Within a mean-field microkinetic model on rev-vdW-DF2 (worse than guessing on published processes), thermal ALD of Ni2Al3 on Al-terminated Ni2Al3(10-11) from Ni(EtCp)2, then Al(CH3)3 (doses: 10 Pa for 2 s then 100 Pa for 10 s, with 5 s purges) (remark: this model missed its lab check; the model has no sink for the precursor's carbon, so any that stays limits growth; saturation is unsure, as dense layers rebuild the surface; the cycles deposit an excess of the co-reactant's metal, with solid C favoured; the co-reactant alone keeps depositing its own metal) is found to have a net number of Al atoms deposited per unit area per cycle at 400 °C of 3.6 atoms/nm² and a net number of Ni atoms deposited per unit area per cycle at 400 °C of 0.00 atoms/nm². thermal ALD of CuAl2 on Al/Cu-terminated θ-CuAl2(101) from [Cu(iPr-amd)]2, then Al(N(CH3)2)3, then H2 (doses: 10 Pa for 2 s then 100 Pa for 10 s then 100 Pa for 10 s, with 5 s purges, iPr-amd: N,N'-diisopropylacetamidinate) was studied in a mean-field microkinetic model on rev-vdW-DF2 (worse than guessing on published processes) (remark: this model missed its lab check; growth from the precursor alone may be false; the precursor already loosens a ligand as it lands; the model has no sink for the precursor's carbon, so any that stays limits growth; saturation is unsure, as dense layers rebuild the surface; unlimited, CVD-like growth from an endless supply of gas, off the film's composition, with solid C favoured; the amount may depend on the film's assumed reach; the co-reactant alone keeps depositing its own metal), where its net number of Al atoms deposited per unit area per cycle at 400 °C equals 3200 atoms/nm² and its net number of Cu atoms deposited per unit area per cycle at 400 °C equals 47 atoms/nm². thermal ALD of CuAl on Al/Cu-terminated η2-CuAl(001) (axes b < c < a) from Cu(dmap)2, then AlI3, then H2 (doses: 10 Pa for 2 s then 100 Pa for 10 s then 100 Pa for 10 s, with 5 s purges, dmap: 1-dimethylamino-2-propoxide) was studied in a mean-field microkinetic model on RPBE//rev-vdW-DF2 (worse than guessing on published processes) (remark: this model missed its lab check; growth from the precursor alone may be false; the precursor already loosens a ligand as it lands; the model has no sink for the precursor's carbon, so any that stays limits growth; saturation is unsure, as dense layers rebuild the surface; unlimited, CVD-like growth from an endless supply of gas, off the film's composition, with solid C favoured), where its net number of Al atoms deposited per unit area per cycle at 200 °C equals 0.00 atoms/nm², its net number of Cu atoms deposited per unit area per cycle at 200 °C equals 0.88 atoms/nm², its net number of Al atoms deposited per unit area per cycle at 300 °C equals 0.00 atoms/nm², its net number of Cu atoms deposited per unit area per cycle at 300 °C equals 82 atoms/nm², its net number of Al atoms deposited per unit area per cycle at 400 °C equals 0.00 atoms/nm² and its net number of Cu atoms deposited per unit area per cycle at 400 °C equals 3600 atoms/nm². thermal atomic layer deposition of NiAl from sequential pulses of Ni(acac)2 and Al(C₂H₅)₃ on the Al/Ni-terminated NiAl(110) surface (doses: 10 Pa for 2 s then 100 Pa for 10 s, with 5 s purges, acac: acetylacetonate) was studied in a mean-field microkinetic model on rev-vdW-DF2 (worse than guessing on published processes) (remark: this model missed its lab check; the model has no sink for the precursor's carbon, so any that stays limits growth; no growth of NiAl, with solid C favoured; that may be false, as this functional puts deposition too far uphill; not yet steady), where its net number of Al atoms deposited per unit area per cycle at 200 °C equals 0.0089 atoms/nm² and its net number of Ni atoms deposited per unit area per cycle at 200 °C equals 0.073 atoms/nm².